Simulation summary

At the transition-state theory on HSE06-D3(BJ)//r²SCAN+rVV10 level, the reaction Si-H* + MoO2Cl2 → Si-MoO2Cl* + HCl (ligand exchange on a hydrogen-ended surface) on Si0.5Ge0.5(100)-(2×1), with one H on each dimer atom (1.22 nm² cell) (remark: not checked against measurements; one random arrangement of the alloy) shows a log10 of the rate constant of crossing the barrier in s⁻¹ (from the adsorbed state, 300 °C) of 2.9 and a log10 of the rate constant of crossing the barrier in s⁻¹ (from the adsorbed state, 400 °C) of 4.4. According to transition-state theory on ωB97M-V//r²SCAN+rVV10, the reaction O-Zr(NMe2)3* + H2O + H2O → O-Zr(NMe2)2(OH)* + HNMe2 + H2O (co-reactant's ligand exchange; following O-H* + Zr(NMe2)4 → O-Zr(NMe2)3* + HNMe2; the grafted Zr is bonded to one O and one OH of the surface) on α-cristobalite SiO2(101) with 4.9 single silanols per nm² (1.63 nm² cell) (remark: r2SCAN+rVV10 missed its lab check on barriers; a barrierless path may exist; the products lie above the transition state) has a log10 of the rate constant of crossing the barrier in s⁻¹ (from the adsorbed state, 100 °C) of 9.3, a log10 of the rate constant of crossing the barrier in s⁻¹ (from the adsorbed state, 200 °C) of 9.9, a log10 of the rate constant of crossing the barrier in s⁻¹ (from the adsorbed state, 300 °C) of 10.3 and a log10 of the rate constant of crossing the barrier in s⁻¹ (from the adsorbed state, 400 °C) of 10.6. At the transition-state theory on ωB97M-V//r²SCAN+rVV10 with a CCSD(T) cluster correction level, the reaction GeCl4(g) + H* → GeCl3* + HCl(g) (exchange with a surface group; the two bonds swap partners) at a surface Si atom on (2×1) phase of H-covered Si(001) (2.36 nm² cell) (remark: not checked against measurements) shows a log10 of the rate constant of crossing the barrier in s⁻¹ (from the adsorbed state, 800 °C) of 4.7 and a log10 of the rate constant of crossing the barrier in s⁻¹ (from the adsorbed state, 1000 °C) of 6.1. At the transition-state theory on ωB97M-V//r²SCAN+rVV10 level, the reaction N-H* + Hf(NEt2)4 → N-Hf(NEt2)3* + HNEt2 (first ligand exchange) on β-phase Si3N4(0001) with surface group densities of 6.0 nm⁻² (NH2) and 6.0 nm⁻² (NH) (1.50 nm² cell) (remark: r2SCAN+rVV10 missed its lab check on barriers) shows a log10 of the rate constant of crossing the barrier in s⁻¹ (from the adsorbed state, 100 °C) of -2.5, a log10 of the rate constant of crossing the barrier in s⁻¹ (from the adsorbed state, 200 °C) of 0.6, a log10 of the rate constant of crossing the barrier in s⁻¹ (from the adsorbed state, 300 °C) of 2.7 and a log10 of the rate constant of crossing the barrier in s⁻¹ (from the adsorbed state, 400 °C) of 4.2.